Simulation summary

| crystal | system | theory | remark | CBM depth below vacuum [eV] |
|---|---|---|---|---|
| SnS2 | sheet, two layers, parallel, S over S | PBEsol+D3 | - | 5.38 |
| indium(II) selenide | 2D sheet, bilayer, parallel stacking, Se above a hollow site | PBE+D3 | - | 4.57 |
| SbBiSeTe<sub>2</sub> | 2D sheet, 180°-twisted bilayer, Te-on-Se stacking | PBEsol+D3 | doubtful | 4.44 |
| PtSSe | 2D sheet, bilayer, parallel stacking, S over Se | RPBE | doubtful | 3.95 |